First-principles data

When atomic oxygen adsorbed on molybdenum (321) with oxygen preadsorbed at 13.2 atoms/nm² (supercell area of 1.67 nm²) is calculated with rev-vdW-DF2 (remark: the layer rearranges into a lower form than its reference), the shortest adsorbate-to-substrate O–Mo bond distance is 1.98 Å.